We ran r2SCAN on Ca5Ga2Ge5 (space group No. 12) and found that its calculated band gap is 0.0 eV.
We ran r2SCAN on Ca3Zn2In2 (space group No. 65) and found that its elastic constant (C11) is 61.2 GPa, its elastic constant (C12) is 33.3 GPa, its elastic constant (C13) is 34.6 GPa, its elastic constant (C22) is 62.5 GPa, its elastic constant (C23) is 24.7 GPa and its elastic constant (C33) is 48.8 GPa.